r2SCAN run on Ga₄SiO₄ (I4̄, no. 82) finished: mean electron mass = 0.21 electron masses
LDA run on CaScCu2Pb2 (P-3m1), +0.5% biaxial strain in the (0001) plane finished: volume = 20.7 Å³ per atom
PBEsol run on intermetallic ScZr₂Zn₆ (P6/mmm, no. 191) finished: bulk modulus = 106 GPa
HSE03 run on francium silver gallium fluoride Fr₂AgGaF₆ (Fm3̄m, no. 225) finished: volume = 18.2 Å³ per atom
r2SCAN run on Ge₅HfN₈ (R3̄m, no. 166) (remark: without LO-TO splitting) finished: top optical phonon = 857 cm⁻¹
PET-OMat-S (machine-learned potential) run on ordered Sc₀.₅In₀.₅YN₂ (C2/m, no. 12) finished: energy of formation = -1.29 eV per atom
optB86b-vdW run on tungsten hafnium oxide WHfO₄ (Imm2, no. 44) (remark: doubtful: it includes the strain energy of another functional's geometry) finished: energy of formation = -2.43 eV per atom
LDA run on Sn₃Ge₂C (I4̄m2, no. 119), -1% strain applied along the [001] axis finished: density of states within about 0.2 eV of the Fermi level = 0.153 states/eV per atom, energy relative to the unstrained cell = 0.542 meV/atom, uniaxial stress, positive in tension = -0.709 GPa
evGW0@r2SCAN run on HgGa₂S₂Se₂ (C2, no. 5) finished: theoretical smallest direct gap = 2.454 eV
BLYP run on Ti₄InC₂P (P6̄m2, no. 187) finished: theoretical band gap = 0.00 eV
PBEsol run on lanthanum copper telluride LaCuTe (P6̄m2, no. 187) finished: resistivity times mean free path, ρλ (along c) = 71.37 10⁻¹⁶ Ω m²
PBEsol run on intermetallic Hg₂Ag₃ (C2/m, no. 12) (remark: without LO-TO splitting) finished: top optical phonon = 130 cm⁻¹
r2SCAN run on Rb₂PdF₂Br₂ (Pmm2, no. 25) finished: theoretical band gap = 1.51 eV
AM05 run on ordered Ga₀.₂₅Al₀.₇₅P₀.₂₅As₀.₇₅ (R3m, no. 160) (remark: doubtful: it includes the strain energy of another functional's geometry) finished: energy of formation = -0.40 eV per atom
HSE06 run on PdAu2Sn4 (R-3m) (remark: without LO-TO splitting) finished: top optical phonon = 174 cm⁻¹
r2SCANh run on Pb2Sn3HgS6 (Cm) finished: theoretical smallest direct gap = 1.210 eV
PBEsol run on SnPb₆S₃Te₄ (Cm, no. 8) finished: volume = 30.4 Å³ per atom
r2SCAN run on rubidium silver telluride RbAg₃Te₂ (P3̄m1, no. 164), +0.8% equibiaxial strain in (0001) finished: energy relative to the unstrained cell = 0.336 meV/atom, mean in-plane stress, positive in tension = 0.180 GPa
r2SCAN run on VMoN2 (Amm2) finished: electron-phonon coupling constant λ = 0.432, electrons' mean free path at 300 K = 6.148 nm
PBEsol run on Ti3NbCN3 (R3m) finished: bulk modulus = 299 GPa
PBEsol run on Ga2Al2BN5 (Imm2) finished: static permittivity = 14.7
HSE06 run on Ni₆BSn₂ (Fm3̄m, no. 225) finished: lowest optical phonon at the zone centre (negative if imaginary) = 97.80 cm⁻¹
TM run on intermetallic WMoIrPt (Pmmm, no. 47) finished: volume = 14.9 Å³ per atom
r2SCAN run on CsRbLiRhBr₆ (P3m1, no. 156) finished: volume = 31.2 Å³ per atom